zeta′-Au5Sn, under uniaxial strain of +1.5% in the [0001] direction, other dimensions fixed by HISS => near-Fermi-level density of states (DOS, window half-width ≈ 0.2 eV) 0.196 states/eV per atom
tetragonal LiAlI4 [I-4, tetragonal] by DFT (PBEsol) => hole eff. mass (directional harmonic avg.) 1.239 m0, Hill shear modulus 3.41 GPa, Hill-averaged Young's modulus 8.59 GPa, single-crystal elastic constant C11 8.97 GPa, single-crystal elastic constant C12 2.13 GPa
cubic NiRhAl2 [Fm-3m, cubic] by PET-OMat-S (machine-learned potential) => ΔH_f -0.82 eV atom⁻¹
orthorhombic Ca2SnS3 [Immm, orthorhombic] by HSE06 hybrid DFT (remark: doubtful: the cell's symmetry or starting geometry may have kept it from a lower structure) => calculated bandgap 1.91 eV
orthorhombic Bi2Te5 [Fdd2, orthorhombic] by DFT-LDA (remark: doubtful: the gap is so narrow that the bands may be crossed or inverted) => calculated bandgap 0.12 eV
monoclinic BaBeGeO4 [Cm, monoclinic] by r2SCAN meta-GGA => m_e* 0.47 m0
tetragonal Cs2HgSiSe4 [I-42m, tetragonal] by r2SCAN meta-GGA => average volume per atom 32.8 A^3/atom
orthorhombic CdHg2S3 [Cmc21, orthorhombic] by r2SCAN meta-GGA => hole eff. mass (directional harmonic avg.) 0.166 m0
BaMg4Ge2Si [P4/mmm] by PBEsol+D3(BJ) => near-Fermi-level density of states (DOS, window half-width ≈ 0.2 eV) 0.206 states/eV per atom
trigonal ordered Sn0.25Ge0.625Si0.125 [P3m1, trigonal], -1.5% [0001] uniaxial strain by PET-OMat-S (machine-learned potential) => strain-induced change in total energy 2.065 meV per atom, uniaxial stress (tension positive) -1.669 GPa
orthorhombic RbAu2SbSe4 [I222, orthorhombic], 1.5 GPa by r2SCAN meta-GGA => calculated lowest direct bandgap 0.691 eV
cubic Y2AgSn [Fm-3m, cubic] by AM05 => ΔH_f -0.56 eV atom⁻¹